Simulation summary

Zr$_{2}$CuSi$_{2}$ (C2/m), (101)-oriented surface by r2SCAN meta-GGA -> surface energy 2.03 J/m²